DFT results

Task: estimate the r2SCAN-D4//ωB97X-D3(BJ) result for the gas-phase ion-pair formation e⁻ + CoCp(NH3) → CoCp⁻ + NH3⁺ + e⁻ (remark: not checked against measurements; a structure keeps a stray imaginary mode).
Answer: Eth (thermochemical, 0 K) 10.41 eV

Q: What does PBE0-D3(BJ)//ωB97X-D3(BJ) give for the gas-phase dissociative ionization e⁻ + As(SiMe3)Cl2 → As(SiMe3)Cl + Cl⁺ + 2 e⁻ (remark: not checked against measurements)?
A: The Eth (thermochemical, 0 K) is 16.22 eV.

Q: What does B2GP-PLYP-D3(BJ)//ωB97X-D3(BJ) give for Pb–F bond scission on electron attachment to gas-phase PbF giving Pb⁻ and neutral F (remark: not checked against measurements)?
A: The Eth (thermochemical, 0 K) is 3.67 eV.

Q: What does ωB97M-V//ωB97X-D3(BJ) give for the H-loss channel forming NbO⁻ in DEA to gaseous Nb(O)H (remark: not checked against measurements)?
A: The Eth (thermochemical, 0 K) is 1.62 eV.

Q: What does PBE0-D3(BJ)//ωB97X-D3(BJ) give for the gas-phase dissociative electron attachment e⁻ + ZnMe(Me-amd) → Zn(Me-amd) + CH3⁻ (Me-amd: N,N'-dimethylacetamidinato) (remark: not checked against measurements)?
A: The Eth (thermochemical, 0 K) is 3.13 eV.

Q: What does PBE0-D3(BJ)//ωB97X-D3(BJ) give for the gas-phase dissociative ionization e⁻ + InCl3(py) → InCl2(py) + Cl⁺ + 2 e⁻ (py: pyridine) (remark: not checked against measurements)?
A: The Eth (thermochemical, 0 K) is 16.93 eV.

Task: estimate the ωB97M-V//ωB97X-D3(BJ) result for the gas-phase dissociative electron attachment e⁻ + ZnH(hmds) → ZnH⁻ + hmds (hmds: bis(trimethylsilyl)amido) (remark: not checked against measurements).
Answer: Eth (thermochemical, 0 K) 3.21 eV

Q: What does B2GP-PLYP-D3(BJ)//ωB97X-D3(BJ) give for the gas-phase dissociative electron attachment e⁻ + GeCl3(acac) → GeCl3⁻ + acac (acac: acetylacetonato) (remark: not checked against measurements)?
A: The Eth (thermochemical, 0 K) is -0.65 eV.

Task: estimate the PBE0-D3(BJ)//ωB97X-D3(BJ) result for the gas-phase dissociative ionization e⁻ + Si(CH2Ph)(OMe)3 → Si(OMe)3 + CH2Ph⁺ + 2 e⁻ (remark: not checked against measurements).
Answer: Eth (thermochemical, 0 K) 10.73 eV

Task: estimate the PBE0-D3(BJ)//ωB97X-D3(BJ) result for O⁻ production by DEA to gas-phase FeOCl2 with FeCl2 as the neutral fragment (remark: not checked against measurements).
Answer: Eth (thermochemical, 0 K) 0.75 eV

Task: estimate the PBE0-D3(BJ)//ωB97X-D3(BJ) result for the gas-phase dissociative ionization e⁻ + Si(NMe2)2(NEtMe) → Si(NMe2)(NEtMe) + NMe2⁺ + 2 e⁻ (remark: not checked against measurements; a ground state's spin is unsure; the ion is taken intact, though it has a lower isomer).
Answer: Eth (thermochemical, 0 K) 10.71 eV

Task: estimate the B2GP-PLYP-D3(BJ)//ωB97X-D3(BJ) result for the gas-phase dissociative electron attachment e⁻ + Si(tBu)F2 → Si(tBu)F + F⁻ (remark: not checked against measurements).
Answer: Eth (thermochemical, 0 K) 1.90 eV

Q: What does ωB97M-V//ωB97X-D3(BJ) give for I⁻ production by DEA to gas-phase InFI with InF as the neutral fragment (remark: not checked against measurements)?
A: The Eth (thermochemical, 0 K) is -2.26 eV.

Q: What does r2SCAN-D4//ωB97X-D3(BJ) give for the capture of a free electron by vapor-phase GeCl(NH2) with dissociation to GeCl⁻ + NH2 (remark: not checked against measurements)?
A: The Eth (thermochemical, 0 K) is 2.25 eV.

Q: What does ωB97M-V//ωB97X-D3(BJ) give for dissociative ionization of gaseous P(O)H into PO + H⁺ + 2 e⁻ by electron impact (remark: not checked against measurements)?
A: The Eth (thermochemical, 0 K) is 16.26 eV.

Q: What does PBE0-D3(BJ)//ωB97X-D3(BJ) give for the gas-phase dissociative ionization e⁻ + AlMe2Ph → AlMePh⁺ + CH3 + 2 e⁻ (remark: not checked against measurements)?
A: The Eth (thermochemical, 0 K) is 9.53 eV.